1. Hg7Cd4PdTe8S4 (P1): r2SCAN+rVV10 energy of formation -0.3 eV/atom
2. AlFe2Pt3 (P4/mmm): r2SCAN energy of formation -0.6 eV/atom
3. O32VY15 (Cm), no spin: r2SCAN energy of formation -3.2 eV/atom
4. O6UV2 (P-31m): r2SCAN energy of formation -3.0 eV/atom
5. strontium cobaltite (C2/m): r2SCAN energy of formation -2.0 eV/atom
6. brownmillerite tetracalcium aluminoferrite: r2SCAN energy of formation -2.9 eV/atom; vs experiment: formation enthalpy = -5080 kJ/mol for Ca4Al2Fe2O10 (298 K)
7. AsSc5Se4 (Immm): r2SCAN+rVV10 energy of formation -1.8 eV/atom
8. N4OTi5 (Immm): r2SCAN energy of formation -2.1 eV/atom